Computed values

Formula, Symmetry, Theory, Calculated band gap [eV]
Zn2SnSiN4, Pc, HSE06@PBE, 2.47